When GeSnSSe in R3m is calculated with PET-OMAD-S (machine-learned potential), the G_H is 25.87 GPa, the Hill-averaged Young's modulus is 65.26 GPa, the single-crystal elastic constant C11 is 90.70 GPa, the single-crystal elastic constant C12 is 27.36 GPa, the single-crystal elastic constant C13 is 33.14 GPa and the single-crystal elastic constant C33 is 52.92 GPa. We ran PBEsol+D3 on GaAlN2 in P3m1 (+2% biaxial strain in the (11-20) plane, other dimensions held) and found that its electron effective mass is 0.21 m0. We ran LDA on 3C-SiC in F4̄3m (pressurized to 9 GPa) and found that its direction-averaged hole mass m_h (harmonic mean) is 0.500 m0. When SiC (3C, F-43m) at ambient pressure is measured, the hole mass is 0.45 m_e. When w-BN (pressurized to 16 GPa) is calculated with PBEsol, the B_0 is 444 GPa. As measured, BN (wurtzite, P63mc) at ambient pressure has a bulk modulus of 400 GPa (300 K).